PBEsol on r2SCAN+rVV10 geometries predicts that La/K co-doped perovskite BaTiO3 (1 La_Ba + 1 K_Ba per 8 f.u.) (most stable configuration found, fully relaxed, monoclinic Cm, pseudocubic a ≤ b ≤ c) (remark: not checked against measurements) has a mean Born effective charge of Ba along a of 2.79 e, a mean Born effective charge of Ba along b of 2.79 e, a mean Born effective charge of Ba along c of 2.80 e, a mean Born effective charge of K along a of 1.22 e, a mean Born effective charge of K along b of 1.22 e and a mean Born effective charge of K along c of 1.22 e.